Computed values

P-4m2 AlInAs2(112) [zincblende (110)] on P-4m2 AlInP2(100) [zincblende (110)], fit 3 | r2SCAN+rVV10 with dielectric-dependent hybrid r2SCAN band edges (remark: not checked against measurements) | valence band offset ΔEv (positive if lower in AlInP2) 0.54 eV | conduction band offset ΔEc (positive if lower in AlInP2) -0.24 eV
Tm in contact with β-Ga2O3 (100) | DFT-r2SCAN | specific interface energy γi -7.24 J m-2
tetragonal CuGaS2 (101)/orthorhombic CaSnO3 (010) | r2SCAN+rVV10 with HSE06 band edges | valence band offset ΔEv (positive if lower in CaSnO3) 2.46 eV | conduction band offset ΔEc (positive if lower in CaSnO3) 0.44 eV
ML SnSe/Au (110) | r2SCAN+rVV10 | unrelaxed work of separation W_sep 1.080 J m-2 | monolayer–substrate separation 2.542 Å | work function Φ of the contact 4.972 eV | vacuum level shift on adding the 2D layer -0.780 eV
orthorhombic Pd2B (010)/orthorhombic perovskite YScO3 (001) | r2SCAN+rVV10 | shortest nearest-neighbor distance across the interface 2.14 Å | dipole potential step across the interface 0.57 eV
tetragonal CuGaTe2 (103)/chalcopyrite CuAlTe2 (103), coincidence cell 2 | r2SCAN+rVV10 with HSE06 band edges (remark: not checked against measurements) | valence band offset ΔEv (positive if lower in CuAlTe2) 0.29 eV | conduction band offset ΔEc (positive if lower in CuAlTe2) -0.62 eV
tetragonal Ba2CaWO6 (101)/rhombohedral GeSb2Te4 (0001) | r2SCAN+rVV10 | W_sep 0.40 J m-2 | shortest nearest-neighbor distance across the interface 3.13 Å | dipole potential step across the interface -1.22 eV
monoclinic Ta2O5 (100)/hexagonal InGaO3 (0001) | r2SCAN+rVV10 | W_sep 1.41 J m-2 | shortest nearest-neighbor distance across the interface 1.81 Å | dipole potential step across the interface 1.12 eV
rhombohedral NaTmS2 (10-14)/half-Heusler ThNiSn (110) | r2SCAN+rVV10 with HSE06 band edges (remark: 4f levels left out) | valence band offset ΔEv (positive if lower in ThNiSn) -2.35 eV | conduction band offset ΔEc (positive if lower in ThNiSn) 0.58 eV
MoSi2 in contact with AlP (001) | DFT-r2SCAN | specific interface energy γi 1.98 J m-2
amorphous Hf0.7B0.3O1.85 on monolayer WSe2 | dielectric-dependent PBE0 (remark: a learned potential made the glass; this method failed its lab check) | calculated insulator band gap 6.815 eV
F-43m BAs(111)A on F-43m BeS(111)B, fit 2 | r2SCAN+rVV10 with HSE06 band edges (remark: not checked against measurements) | valence band offset ΔEv (positive if lower in BeS) 2.97 eV | conduction band offset ΔEc (positive if lower in BeS) 0.64 eV